Simulation summary

The (111) surface plane of L12 LaPd$_{3}$ (12.2 Å film) was studied in PBEsol (remark: doubtful: it includes the strain energy of another functional's geometry), where its surface energy per unit area equals 1.33 J/m2.

A neutral O-site vacancy (V$_{\mathrm{O}}$) (site 2 of 3) in MgSe$_{2}$O$_{5}$ (#60) (32-atom cell, from the pure elements) was studied in PBEsol, where its formation energy E$_{f}$ equals 2.67 eV.

A sheet of Sb4SeSTe4 (Pm) (1 layer) was studied in SevenNet-l3i5+D3(BJ) (machine-learned potential), where its E$_{f}$ equals -0.11 eV per atom.

Within PBE, O at the N position (O$_{\mathrm{N}}$) (site 4 of 4) in TaNb$_{5}$N$_{6}$ (#25) (1 in 12) (remark: doubtful: it includes the strain energy of another functional's geometry) is found to have an energy of substitution of -0.67 eV.